DFT results

compound; functional; remark; migration barrier of the Sn_Ru–V_Ru complex in the [1-100] direction [eV]; migration barrier of the Sn_Ru–V_Ru complex in the [11-2-3] direction [eV]
Sn diffusion along the (11-22)[1-100] symmetric tilt grain boundary in hcp Ru; RPBE; the same calculation in r2SCAN missed its lab check; 2.11; 1.72